Calculated properties

AlSBr [Pmn21] was studied in HSE06+D3, where its volume equals 27 Å³/atom.